Computed values

crystal & symmetry & case & method & result \\
\hline
tetragonal MnGaSn & I4mm & +1.5% biaxial strain parallel to (001), zero out-of-plane strain & DFT (r2SCAN) & mean distance to the nearest neighbour 2.865 Å; shortest distance from Ga to its first shell of neighbours 2.860 Å; longest distance from Ga to its first shell of neighbours 2.989 Å \\
cubic ordered In0.75Al0.25N & P-43m & biaxially strained by +1% in the (001) plane & PET-MAD-S 1.6 (machine-learned potential) & volume 14.2 Å³/atom \\